Simulation summary

monoclinic ordered PbS0.2Se0.8 (C2/m) | GGA-PBEsol | ΔHf: -0.5 eV per atom
hexagonal BaRh3Al2 (P6/mmm) | HSE (remark: doubtful: it includes the strain energy of another functional's geometry) | ΔHf: -0.9 eV per atom